First-principles data

Formula	System	Theory	Remark	Segregation energy from the eighth atomic layer to the sixth atomic layer (negative if favourable) [eV]
clean c(4×4)α-reconstructed GaAs(001) surface	neutral Sb atom on As's site, 1.28 nm² cell	HSE06-D3(BJ)//r2SCAN+rVV10	r2SCAN+rVV10 missed its lab check	0.01